DFT results

r2SCAN predicts that PmMn2Ge2 (space group I4/mmm) (remark: 4f moments left out) has a magnetic moment of 0.00 μB per atom.
r2SCAN predicts that RuAu2O3 (space group Pm) has a magnetic moment of 0.04 μB per atom.
r2SCAN+rVV10 predicts that CuGaGeP3 (space group P21/c) has a magnetic moment of 0.00 μB per atom.
r2SCAN+rVV10 predicts that Ga3In2Cu3P2S6 (space group P-4m2) has a magnetic moment of 0.00 μB per atom.
r2SCAN+rVV10 predicts that BiCu2Pd (space group P1) has a magnetic moment of 0.00 μB per atom.
r2SCAN gives LuB3O6 (space group Ibam) a magnetic moment of 0.00 μB per atom.
r2SCAN gives SrCrSnAs2 (space group P4/nmm) a magnetic moment of 0.00 μB per atom.
r2SCAN gives AuTa3Sr (space group I4mm) (remark: the magnetic order is undecided) a magnetic moment of 0.06 μB per atom.
r2SCAN predicts that Y9Sb7O24 (space group Cmm2) has a magnetic moment of 0.00 μB per atom.
r2SCAN predicts that Pt3V (space group Pm-3m) has a magnetic moment of 0.34 μB per atom. Experiment gives it a saturation moment per atom of 0.0253 μB (Cu3Au type, atomically ordered).
r2SCAN+U+rVV10 gives FeReF7 (space group Fmmm) a magnetic moment of 0.00 μB per atom.
r2SCAN gives TiCu2O5 (space group Pnnm) a magnetic moment of 0.00 μB per atom.
PBEsol predicts that AuBiCeSrO6 (space group Pm) has a magnetic moment of 0.00 μB per atom.
r2SCAN+U+rVV10 predicts that ordered MnSn0.5Si0.5O3 (space group I41/acd) (remark: the magnetic order is undecided) has a magnetic moment of 0.00 μB per atom.
r2SCAN predicts that RhSr3O5 (space group Pnma) has a magnetic moment of 0.00 μB per atom.
r2SCAN predicts that SrRuO(O2)2 (space group P4/mcc) has a magnetic moment of 0.00 μB per atom.
r2SCAN predicts that Pt3NiMo2 (space group Pmma) has a magnetic moment of 0.00 μB per atom.
r2SCAN predicts that BeCsPO3F2 (space group P213) has a magnetic moment of 0.00 μB per atom.
r2SCAN gives TiCa3N3 (space group Cmcm) a magnetic moment of 0.00 μB per atom.
r2SCAN+U+rVV10 gives FeBi2O5 (space group I41/a) a magnetic moment of 0.00 μB per atom.
r2SCAN+U predicts that TiAl2InO6 (space group Pbcn) (remark: the magnetic order is undecided) has a magnetic moment of 0.10 μB per atom.
HSE06 predicts that GaNaTe2 (space group I-42d) has a magnetic moment of 0.00 μB per atom.
r2SCAN predicts that In2ScN3 (space group I4/mmm) has a magnetic moment of 0.00 μB per atom.
r2SCAN predicts that MgMn3CoNi3 (space group P4/nmm) has a magnetic moment of 1.75 μB per atom.
r2SCAN+rVV10 predicts that Ag3Sc2Sb3 (space group Cmcm) has a magnetic moment of 0.00 μB per atom.
r2SCAN predicts that VHf2N4 (space group P63/mmc) (remark: the magnetic order is undecided) has a magnetic moment of 0.14 μB per atom.
r2SCAN+U+rVV10 predicts that SnMnZn2O6 (space group P2221) has a magnetic moment of 0.00 μB per atom.
r2SCANh predicts that VO2F (space group C2/m) has a magnetic moment of 0.00 μB per atom.
r2SCAN+rVV10 gives ScIn5S4 (space group C2/m) a magnetic moment of 0.00 μB per atom.
r2SCAN gives NiAs-type MgTe (space group P63/mmc) a magnetic moment of 0.00 μB per atom.
r2SCAN+rVV10 gives V4SiAs4 (space group Pmmn) a magnetic moment of 0.00 μB per atom.
r2SCAN+rVV10 predicts that Al2IrO6 (space group P-31m) (remark: the magnetic order is undecided) has a magnetic moment of 0.00 μB per atom.